Computed values

Ni$_{3}$Sn(PO$_{4}$)$_{4}$ (space group #6) by r2SCAN+U -> elastic tensor component C$_{11}$ 138 GPa, elastic tensor component C$_{12}$ 16.7 GPa, elastic tensor component C$_{13}$ 38.1 GPa, elastic tensor component C$_{22}$ 158 GPa, elastic tensor component C$_{23}$ 11.0 GPa, elastic tensor component C$_{33}$ 144 GPa
Ca$_{2}$HfZrSb$_{4}$ (space group #10) by r2SCAN+rVV10 -> elastic tensor component C$_{46}$ 21.2 GPa